Relaxed structures from a DFT study of one impact of a neutral 25 eV Ar atom on β-Si3N4(0001) with 6.0 OH and 6.0 NH per nm²; incident along the normal, on a line that passes 1.51 Å from H 1.1 Å above the top and 0.44 Å from H 0.5 Å above the top

They can include metastable forms, forms that only their symmetry keeps from distorting, and reference structures, such as a clean host or a free molecule. Many lattices were held, and may come from another functional. Learned potentials proposed many of the starting structures, and made any amorphous part.

A slab (36 H, 60 N, 9 O and 45 Si atoms), relaxed in r2SCAN with the first 60 atoms held:
150
Lattice="-6.5791 11.3953 0 -13.1581 0 0 0 0 22.3" pbc="T T F"
H -2.251 0.976 2
H -6.299 1.361 2
H -11.187 1.461 2
H -8.83 4.775 2
H -12.878 5.159 2
H -4.608 5.26 2
H -15.409 8.573 2
H -6.299 8.957 2
H -11.187 9.058 2
H -8.612 1.866 2.36
H -13.816 2.727 2.36
H -3.89 3.005 2.359
H -15.191 5.664 2.36
H -7.236 6.525 2.36
H -10.469 6.803 2.359
H -8.612 9.463 2.36
H -13.816 10.323 2.36
H -17.048 10.602 2.359
N -4.386 0 3.197
Si -2.672 0.212 3.197
Si -5.427 1.379 3.197
Si -11.638 2.207 3.197
N -13.362 2.392 3.197
N -8.549 2.426 3.197
N -4.406 2.779 3.197
N -10.965 3.798 3.197
Si -9.251 4.011 3.197
Si -12.006 5.177 3.197
Si -5.059 6.006 3.197
N -15.128 6.225 3.197
N -6.782 6.191 3.197
N -10.985 6.577 3.197
N -4.386 7.597 3.197
Si -15.83 7.809 3.197
Si -5.427 8.975 3.197
Si -11.638 9.804 3.197
N -13.362 9.989 3.197
N -8.549 10.023 3.197
N -17.564 10.375 3.197
N -8.772 0 4.649
N -2.173 1.02 4.649
N -11.188 1.372 4.649
N -6.376 1.406 4.649
Si -8.099 1.591 4.649
Si -14.31 2.42 4.649
Si -3.908 3.586 4.649
N -2.193 3.799 4.649
N -8.752 4.818 4.649
N -12.955 5.205 4.649
N -4.609 5.171 4.649
Si -14.678 5.389 4.649
Si -7.731 6.218 4.649
Si -10.487 7.384 4.649
N -8.772 7.597 4.649
N -15.331 8.617 4.649
N -11.188 8.969 4.649
N -6.376 9.003 4.649
Si -8.099 9.188 4.649
Si -14.31 10.017 4.649
Si -17.066 11.183 4.649
N -4.387 0 6.124
Si -2.665 0.199 6.099
Si -5.419 1.392 6.099
Si -11.653 2.209 6.099
N -13.38 2.395 6.103
N -8.544 2.408 6.103
N -4.394 2.793 6.103
N -10.966 3.799 6.123
Si -9.244 3.998 6.099
Si -11.999 5.19 6.1
Si -5.074 6.008 6.099
N -15.123 6.207 6.103
N -6.801 6.193 6.103
N -10.974 6.591 6.103
N -4.386 7.598 6.123
Si -15.823 7.797 6.099
Si -5.419 8.989 6.099
Si -11.652 9.805 6.099
N -13.379 9.992 6.103
N -8.544 10.004 6.103
N -17.552 10.391 6.103
N -2.163 0.993 7.554
N -11.214 1.379 7.554
N -6.358 1.43 7.554
Si -8.079 1.588 7.567
Si -14.324 2.404 7.567
Si -3.915 3.606 7.566
N -8.742 4.791 7.554
N -12.938 5.228 7.555
N -4.636 5.176 7.554
Si -14.659 5.386 7.567
Si -7.744 6.202 7.566
Si -10.493 7.403 7.566
N -15.32 8.59 7.554
N -11.216 8.974 7.555
N -6.358 9.025 7.554
Si -8.079 9.182 7.567
Si -14.323 10.002 7.566
Si -17.071 11.204 7.566
N -8.771 0.001 7.673
N -2.193 3.799 7.674
N -8.772 7.595 7.673
Si -2.687 0.22 9.022
Si -5.426 1.361 9.022
Si -11.623 2.217 9.022
N -13.328 2.411 8.975
N -8.584 2.445 8.976
N -4.405 2.741 8.975
Si -9.266 4.02 9.022
Si -12.007 5.16 9.023
Si -5.043 6.016 9.022
N -15.162 6.244 8.977
N -6.749 6.21 8.976
N -10.985 6.538 8.975
Si -15.844 7.819 9.023
Si -5.426 8.958 9.021
Si -11.623 9.812 9.023
N -13.328 10.009 8.976
N -8.583 10.041 8.976
N -17.564 10.338 8.974
N -4.386 -0.001 9.147
N -10.966 3.8 9.148
N -17.543 7.597 9.146
H -9.061 1.822 9.636
H -3.627 2.641 9.636
H -13.63 3.135 9.636
H -15.639 5.621 9.637
H -10.206 6.438 9.636
H -7.051 6.934 9.636
H -9.059 9.418 9.636
H -16.787 10.238 9.636
H -13.63 10.734 9.636
H -11.289 0.43 10.242
H -1.307 1.407 10.238
H -7.142 1.96 10.239
H -4.709 4.23 10.243
H -7.887 5.207 10.238
H -13.722 5.76 10.243
H -11.289 8.025 10.241
H -14.467 9.006 10.241
H -7.14 9.556 10.242
O -2.227 1.081 10.333
O -6.397 1.328 10.335
O -11.107 1.39 10.334
O -8.808 4.882 10.332
O -12.978 5.127 10.336
O -4.527 5.19 10.334
O -15.388 8.679 10.335
O -6.396 8.923 10.335
O -11.11 8.985 10.335
